zinc-blende Si0.5Ge0.5 (F-43m), -2.25% biaxial strain in the (001) plane by PBE → min. optical phonon freq. at Γ (imag. as negative) 409.5 1/cm
ordered Sr0.5Ca0.5HfO3 (Imm2) by SevenNet-l3i5 (machine-learned potential) → min. optical phonon freq. at Γ (imag. as negative) 51.21 1/cm
As2W (P6222) by SevenNet-0 (machine-learned potential) → min. optical phonon freq. at Γ (imag. as negative) -138.3 1/cm
2H-WSe2 (P63/mmc) by optB88-vdW → min. optical phonon freq. at Γ (imag. as negative) 21.33 1/cm